SevenNet-l3i5 (machine-learned potential) run on orthorhombic CsAg2Cl3 (Immm, No. 71) finished: isotropic shear modulus μ (Hill approximation) = 6.63 GPa, Young's modulus E in the Hill approximation = 18.19 GPa, polycrystalline Poisson's ratio ν (Hill average) = 0.371, longitudinal wave velocity of the polycrystalline aggregate = 2.751 km s⁻¹, vt (polycrystal) = 1.245 km s⁻¹, Debye temperature derived from elastic moduli = 135.4 K
DFT (LDA) run on Ti2NiAu (P4mm), -1.2% biaxial strain in the (100) plane finished: density of electronic states g(E) within roughly 0.2 eV on either side of the Fermi level = 0.730 states/eV per atom, Fermi-surface average of vF = 2.990 10⁵ m/s, E(ε) − E(0) = 2.450 meV per atom, average in-plane stress (tensile positive) = -2.385 GPa
r2SCAN+D4 run on rhombohedral In3Al2N2P3 (R3m, No. 160), under uniaxial strain of +2.4% in the [1-100] direction finished: computed band-gap energy = 0.00 eV
hybrid DFT (HSE06) run on tetragonal MoPt2Ag (P4/mmm, No. 123) finished: V/N = 15.6 Å³ per atom
DFT (LDA) run on trigonal LaAgSeS (P3m1, No. 156) finished: V/N = 25.4 Å³ per atom
PBEsol+SOC run on rhombohedral CuGePTe (R3m, No. 160) finished: density of electronic states g(E) within roughly 0.2 eV on either side of the Fermi level = 0.315 states/eV per atom, Fermi-surface average of vF = 3.957 10⁵ m/s
PET-OMat-S (machine-learned potential) run on tetragonal Sc3Pd2Ga (P4/mmm, No. 123) (remark: without LO-TO splitting) finished: highest-frequency Γ mode without LO–TO splitting = 247 1/cm
DFT (PBEsol) run on orthorhombic B3N2P (Imm2, No. 44), (100) biaxial strain, ε = +3.6% finished: d_max from P to its first coordination shell = 1.978 Å, relative change in the (100) interplanar spacing = -0.873 %
DFT (r2SCAN) run on orthorhombic YNiB2 (Amm2, No. 38), +2.25% strain along [100], no Poisson relaxation finished: min. optical phonon freq. at Γ (imag. as negative) = 140.6 1/cm
hybrid DFT (HSE06) run on trigonal germanium diselenide (P-3m1, No. 164) (remark: doubtful: it relaxed to a cell whose proportions differ from the given one's by over 8%) finished: V/N = 25.6 Å³ per atom
DFT (r2SCAN) run on Fr2KLuI6 (Fm-3m) finished: density = 4.717 g/cm3, average nearest-neighbor distance ⟨dNN⟩ = 3.300 Å, cell length a = 12.60 Å, mean distance between the lutetium site and the 6 closest atoms = 2.963 Å
PET-OMat-S (machine-learned potential) run on orthorhombic TiVSi2 (Pmc21, No. 26) finished: bulk modulus = 157 GPa
PBEsol+U+SOC run on DyPtBi (F-43m) finished: magnetization M = 1.64 μ_B/atom
DFT (r2SCAN) run on orthorhombic ZnHgS2 (Pmn21, No. 31) finished: hole effective mass (harmonic mean over directions) = 0.288 mₑ, maximum zone-centre phonon frequency ω_max of the modelled cell = 326.8 1/cm, alloy formation enthalpy from the P42/mnm parent compounds ZnS and HgS = 33.00 meV per atom
DFT (PBEsol) run on rhombohedral Sc2CuAl3 (R-3m, No. 166) finished: E_f = -0.49 eV/atom
hybrid DFT (HSE06) run on orthorhombic Mo4Pt3Rh (Cmm2, No. 35) finished: computed band-gap energy = 0.00 eV